DFT results

amorphous HfO2 with 6.7 OH/nm², reaction O-H* + HfCp2Cl2 → O-Hf(C5H5)2Cl* + HCl (HfCp2Cl2 = dichlorobis(cyclopentadienyl)hafnium) at a full inhibitor layer of aniline (bound by aniline + OH* → C6H6N* + H2O; 4.2 per nm²), less one molecule per cell,, 1.19 nm² supercell | ωB97M-V//r2SCAN+rVV10 (remark: not checked against measurements; from a constrained structure, not a true saddle; one patch of a glass that a learned potential made) | ΔE‡ relative to the separated reactants: 0.71 eV | reaction barrier from the adsorbed state: 1.80 eV | ΔETS = ETS(with inhibitor) − ETS(without inhibitor), best site on each surface: 1.32 eV
Si2ON2 in Cmc21, Er on Si's site | DD-RSH-CAM (remark: this method missed its lab check) | lowest value of q among the stable charge states: -1 e